DFT results

* MgMnC2O6 [R-3]: B3LYP calculated largest spacing between adjacent energy levels near the Fermi level 5.380 eV, calculated gap between the highest occupied and lowest unoccupied levels 5.380 eV, max. atomic spin moment ms 4.592 μ_B
* chalcopyrite zinc silicon phosphide: vdW-DF-cx calculated largest spacing between adjacent energy levels near the Fermi level 1.270 eV, calculated gap between the highest occupied and lowest unoccupied levels 1.270 eV [experiment: band gap 2.07 eV (chalcopyrite)]